First-principles data

PBEsol ΔSCF on r²SCAN+rVV10 geometries gives a C atom (bonded to N and 3 C; one of 2 alike) of intact adsorbed W(NtBu)2(NMe2)2 on amorphous Al2O3 surface with OH at an areal density of 7.2 nm⁻² (at a coverage of 0.45/nm²) (remark: not checked against measurements; one small patch, and a learned potential made the glass; the surface is metastable, as it has a lower form; at best metastable, as a reacted form is lower) a core-level C 1s binding-energy shift (relative to C bonded to N and 3 C in gaseous W(NtBu)2(NMe2)2) of 0.06 eV.